Calculated properties

GGA-PBEsol gives a film with its surfaces parallel to the (110) planes of HfIrSn (thickness ~9 Å, Co replacing the outermost Ir atoms) a computed bandgap energy of 0.00 eV.